DFT results

r²SCAN run on AuMg₃N (space group No. 221) finished: a = 4.229 angstrom
HISS run on monoclinic ZrO2 (space group P21/c), (110) surface, 10.9 Å film finished: CBM depth below vacuum = 1.40 eV; vs lab value: ZrO2 (phase not stated): electron affinity = 2.4 eV
HSE run on Ag₂In₂SeTe₃ (space group No. 5), Sb substituting for Te (site 1 of 2), substituted fraction x = 1/12 finished: calculated largest spacing between adjacent energy levels near the Fermi level = 0.632 eV, calculated highest occupied to lowest unoccupied eigenvalue gap = 0.000 eV
HSE06+D3(BJ) run on NbSe₂ (space group No. 194), Pd substituting for Nb (site 2 of 2), substituted fraction x = 1/16 (remark: doubtful: the cells may differ in a second way, such as a distortion that only some of them made, so their differences needn't come from the stated change) finished: substitutional energy = 2.13 eV
HISS run on Al₂CuNi (space group No. 225) finished: electronic DOS in a window of about ±0.4 eV centered on the Fermi energy = 0.163 states/eV per atom
r2SCANh run on AgAu₃Hg₄S₂Se₂ (space group No. 1) (remark: doubtful: it includes the strain energy of another functional's geometry) finished: energy relative to the composition-weighted average of AgAu₃Hg₄S₄ and AgAu₃Hg₄Se₄ in their P1̄ forms = 1.233 meV per atom
GGA-PBEsol run on K2Li2SSe (space group P4mm), neutral K vacancy (14-fold site), 24-atom cell (remark: doubtful: the moment doesn't fit the electron count, so bands are partly filled on this k-mesh) finished: total spin moment ms of the cell = 0.556 μB, largest local magnetic moment (spin contribution) = 0.073 μB
r2SCAN+SOC run on CuHfPd₂ (space group No. 123), neutral Pd-site vacancy, 32-atom host supercell finished: electronic DOS in a window of about ±0.4 eV centered on the Fermi energy = 0.328 states/eV per atom
GGA-PBEsol run on NS₃Se₃Y₈ (space group No. 166), neutral N interstitial, 30-atom host supercell finished: electronic DOS in a window of about ±0.4 eV centered on the Fermi energy = 0.393 states/eV per atom
GGA-PBEsol run on Pd₄Te (space group No. 114) finished: electronic DOS in a window of about ±0.2 eV centered on the Fermi energy = 0.402 states/eV per atom, G_VRH = 30.80 GPa, Young's modulus (Voigt–Reuss–Hill average) = 86.71 GPa, elastic stiffness coefficient c11 = 200.1 GPa, elastic stiffness coefficient c12 = 130.3 GPa, elastic stiffness coefficient c13 = 147.1 GPa
r²SCAN run on BaOsFeO6 (space group P312) finished: electronic DOS in a window of about ±0.4 eV centered on the Fermi energy = 0.378 states/eV per atom, largest local magnetic moment (spin contribution) = 1.621 μB
GGA-PBEsol run on CsSbSn (space group No. 186) (remark: without LO-TO splitting) finished: highest optical phonon frequency at Γ = 165 cm^-1